First-principles data

| Formula | Space group | experiment | Functional | Remark | Formation energy from the elements [eV/atom] |
|---|---|---|---|---|---|
| orthorhombic Ti$_3$Nb$_3$Pt$_2$ | Pmm2 | - | LDA | - | -0.6 |
| Co2Sn3Ge | Pn-3m | - | PBEsol | - | -0.1 |
| Mg3ZnSe4 | P-43m | - | PET-OMat-S (machine-learned potential) | - | -1.1 |
| orthorhombic VNO$_2$F$_6$ | Cmmm | - | LDA | - | -2.1 |
| tetragonal MnFeAl | P4/nmm | - | PBEsol | - | -0.2 |
| tetragonal MgCdO$_2$ | I$\bar{4}$2d | - | r²SCAN | - | -2.0 |
| rhombohedral Ni$_2$SnPbO$_6$ | R3 | - | optPBE-vdW | - | -1.1 |
| hexagonal Zr$_4$InAl | P$\bar{6}$m2 | - | SOGGA11 | - | -0.3 |
| BaPt2B2C | I4/mmm | - | PBEsol | - | -0.4 |
| cubic Mg$_4$ZnCd$_3$In$_4$ | P$\bar{4}$3m | - | vdW-DF-cx | doubtful: it includes the strain energy of another functional's geometry | 0.0 |
| indium manganese cadmium fluoride (In2MnCdF6) | Fm-3m, no. 225 | - | r²SCAN | not the ground state | -2.3 |
| orthorhombic SnSi$_3$ | Imm2 | - | HSE06 | - | 0.1 |
| monoclinic K$_2$Cd$_2$STe$_2$ | C2/m | - | r2SCAN+D4 | doubtful: it includes the strain energy of another functional's geometry | -1.0 |
| rhombohedral Ba$_2$Mg$_3$Al | R$\bar{3}$m | - | r2SCAN+SOC | - | -0.1 |
| Ta2V3Cr | R-3m | - | SCAN+rVV10 | - | -0.1 |
| cubic Rb$_2$NbCl$_6$ | Fm$\bar{3}$m | formation enthalpy = -1619 kJ/mol, or -1.864 eV/atom | r2SCAN+SOC | - | -1.9 |
| rhombohedral Pb$_4$HgSe$_2$Te$_3$ | R3m | - | rev-vdW-DF2 | - | -0.4 |
| tetragonal Ta$_2$AuAl | P4/mmm | - | r²SCAN | - | -0.2 |
| tetragonal La$_2$PSb | P4/mmm | - | r²SCAN | - | -1.6 |
| tetragonal MgHgZn$_2$Te$_4$ | I$\bar{4}$2m | - | SevenNet-0 (machine-learned potential) | - | -0.5 |
| monoclinic BaAg$_2$SnS$_2$Te$_2$ | C2 | - | r2SCAN+SOC | - | -0.8 |
| hexagonal NbNi$_2$ | P6/mmm | - | RPA@r2SCAN | - | -0.1 |
| Ir2ZnAl | P4/mmm | - | r2SCAN-L | - | -0.6 |
| Zr3Si | Pm-3n | Zr3Si (P42/n): formation enthalpy = -52 kcal/mol (single crystal, 298.15 K) | HSE06 | - | -0.3 |